With r²SCAN+rVV10, we obtain for the reaction O-MoCl4* + SiH4 → O-MoHCl3* + SiH3Cl (ligand swap with a co-reactant; following O-H* + MoCl5 → O-MoCl4* + HCl; the grafted Mo is bonded to one O of the surface) on low-cristobalite SiO2(101) with 4.9 single silanol groups per square nanometre (1.63 nm² surface cell) (remark: not checked against measurements) an activation energy with respect to the adsorbed reactant of 0.60 eV, a transition state energy with respect to the isolated reactants of 0.43 eV, a backward barrier from the adsorbed products of 0.78 eV and a maximum uphill energy along the full pathway through desorption, from any state to any later one of 0.60 eV.
With PBEsol on rescaled r²SCAN geometries, we obtain for a free-standing 1.76 nm thick (111) film of rhodium (space group #225) (8 atomic planes, ordered array of 8 N adatoms per nm² on the upper surface, at 300 K, current flow in the [1-21] direction) (remark: not checked against measurements; functionals differ widely on its moments) a conductance per unit width in the ballistic limit of 36.1 G₀/nm, a Sharvin conductance per unit cross section GSh/A of 1.60 ×10¹⁵ S/m², a ratio of ballistic conductance per cross-sectional area to that of the bulk of 0.690 and a (σ/τ)/(σ/τ)_bulk at equal constant τ of 0.475.
With r2SCAN meta-GGA, we obtain for an O atom (bonded to 2 In, 1 Ga and 1 Zn; 3.16 Å from the defect) at an O vacancy (charge 0; the missing O was bonded to 1 In and 3 Zn; nearest metals Zn at 1.5 Å, Zn at 1.6 Å, In at 2.0 Å, Zn at 3.1 Å and Ga at 3.6 Å) in amorphous multicomponent oxide with In, Ga and Zn cations in a mole ratio of 2:1:2 (remark: such values missed their lab check; a learned potential made the glass) a ¹⁷O NMR quadrupolar coupling parameter C_Q of -1.89 MHz and a quadrupolar asymmetry parameter ηQ of 0.65.
With HSE06+rVV10 on r²SCAN+rVV10 geometries, we obtain for one Co atom on a free-standing 1H-WS2 sheet missing one complete WS_6 trigonal prism (relaxed adsorbed position, 74 atoms per periodic cell of the sheet) an E_HOMO vs. vacuum level on the side with the atom of -6.03 eV and a LUMO energy referenced to vacuum at the atom-bearing face of -5.35 eV.